Calculated properties

When gaseous AlCl2(StBu)⁻ (doublet, anion of: (tert-butanethiolato)dichloroaluminium) is calculated with ωB97X-D3(BJ), the Hirshfeld charge on the Al atom is 0.10 e, the least positive Hirshfeld charge on one Cl atom is -0.36 e, the most positive Hirshfeld charge on one Cl atom is -0.34 e, the Hirshfeld charge on the tert-butanethiolato ligand is -0.40 e, the Hirshfeld spin population on the Al atom is 0.71 and the lowest Hirshfeld spin population on one Cl atom is 0.07.